First-principles data

Task: estimate the DFT-r2SCAN result for PtZn3 (100) [I4/mmm, tetragonal] (5.6 Å slab).
Answer: work function 4.5 eV

Task: estimate the DFT-PBEsol result for a film with its surfaces parallel to the (001) planes of Pt3AgCu8 (~13 Å thick ({111} of the parent cubic lattice), outermost Cu replaced by Ir) (remark: doubtful: the cells may differ in a second way, such as a distortion that only some of them made, so their differences needn't come from the stated change).
Answer: work function 5.7 eV

Task: estimate the DFT-HSE06 result for CaMgAuIn (110) [C2/m, monoclinic] (8.2 Å slab).
Answer: work function 3.8 eV

Q: What does MVS give for PtGaSi (100) [P4/nmm, tetragonal] (10.3 Å slab)?
A: The work function is 4.7 eV.

Task: estimate the DFT-r2SCAN result for a film with its surfaces parallel to the (010) planes of Sc2ZrNiAu2Al3 (~12 Å slab cut parallel to {10-10} of the hexagonal parent structure, with Cu occupying the outermost Au sites).
Answer: work function 3.7 eV

Task: estimate the rMS-RPBEl result for ScHfN2 (11-20) [R-3m, rhombohedral] (9.5 Å slab).
Answer: work function 2.5 eV

Q: What does DFT-PBEsol give for PdAl4Si (110) [I4_1/amd, tetragonal] (4.2 Å slab)?
A: The work function is 4.5 eV.

Q: What does HISS give for Co4Zn (110) [I4/m, tetragonal] (11.8 Å slab) (remark: doubtful: the cells may be in different spin or electronic states, so their differences needn't come from the stated change)?
A: The work function is 4.2 eV.

Q: What does DFT-PBEsol give for Pd5Sn (10-10) [R32, rhombohedral] (5.5 Å slab)?
A: The work function is 4.9 eV.

Q: What does DFT-PBEsol give for Ba3Ag4Sn2 (010) [C2/m, monoclinic] (9.6 Å slab)?
A: The work function is 3.3 eV.

Task: estimate the DFT-HSE06 result for Ba3Pd2Ga2 (100) [Immm, orthorhombic] (8.7 Å slab).
Answer: work function 2.6 eV

Task: estimate the DFT-r2SCAN result for a film with its surfaces parallel to the (10-10) planes of Fe3Ga (t ≈ 13 Å, outermost Fe atoms replaced with Ti) (remark: doubtful).
Answer: work function 3.8 eV

Q: What does AM05 give for Mg4ScZn5 (110) [P4/mmm, tetragonal] (4.6 Å slab) (remark: doubtful: the cells may differ in a second way, such as a distortion that only some of them made, so their differences needn't come from the stated change)?
A: The work function is 3.0 eV.

Q: What does DFT-PBEsol give for Ti3Al7 (110) [C2/m, monoclinic] (15.0 Å slab)?
A: The work function is 4.1 eV.

Task: estimate the vdW-DF-cx result for a 2D form of Ti3Te2 [I4/mmm, tetragonal] (layer count 1).
Answer: work function 4.2 eV

Q: What does DFT-PBEsol give for the (110) surface of LaZn4 [Cmcm] (5.3 Å film)?
A: The work function is 3.5 eV.

Task: estimate the r²SCAN+SOC result for ordered Ta0.5Nb0.5Mo (010) [Cmm2, orthorhombic] (6.9 Å slab).
Answer: work function 4.7 eV

Task: estimate the HISS result for the (10-11) surface of Ir2Cu3 [R-3m] (6.9 Å film).
Answer: work function 4.9 eV

Q: What does DFT-HSE06 give for the (100) surface of Sc2MnGe2 [P4/mbm] (6.5 Å film) (remark: not the ground state)?
A: The work function is 3.3 eV.

Task: estimate the DFT-PBEsol result for LaNi3Zn2 (110) [Cmcm, orthorhombic] (18.4 Å slab).
Answer: work function 3.6 eV

Task: estimate the DFT-PBEsol result for LaRu2P2 (101) [I4/mmm, tetragonal] (3.8 Å slab).
Answer: work function 4.5 eV

Q: What does DFT (LDA) give for Ca2AgCu2 (010) [C2/c, monoclinic] (5.6 Å slab)?
A: The work function is 3.3 eV.

Q: What does DFT-r2SCAN give for LaGa4Al (110) [Cmcm, orthorhombic] (4.3 Å slab)?
A: The work function is 3.3 eV.

Task: estimate the DFT-PBEsol result for the (110) surface of WAu [Pm-3m] (9.0 Å film).
Answer: work function 5.2 eV

Q: What does DFT-HSE06 give for GdFe2B2 (101) [I4/mmm, tetragonal] (10.0 Å slab) (remark: doubtful)?
A: The work function is 4.8 eV.

Task: estimate the DFT-r2SCAN result for Ir5Rh (110) [Amm2, orthorhombic] (5.8 Å slab).
Answer: work function 5.0 eV

Task: estimate the DFT-r2SCAN result for the (001) surface of TaRhP [Pnma] (14.3 Å film).
Answer: work function 4.4 eV

Task: estimate the AM05 result for Ca3Pt2Au (100) [Cmmm, orthorhombic] (7.4 Å slab).
Answer: work function 2.7 eV

Task: estimate the DFT (LDA) result for the (100) surface of Fe2NiAs [I4/mmm] (7.0 Å film).
Answer: work function 4.3 eV

Q: What does HSE12s+SOC give for sodium bismuthide (10-10) [P-3c1, trigonal] (13.5 Å slab)?
A: The work function is 3.4 eV.

Q: What does DFT (LDA) give for TiNi2Ga (110) [P4/mmm, tetragonal] (8.5 Å slab)?
A: The work function is 4.2 eV.

Task: estimate the HSE03+SOC result for BaPdGe2 (11-20) [R-3m, rhombohedral] (8.6 Å slab).
Answer: work function 3.2 eV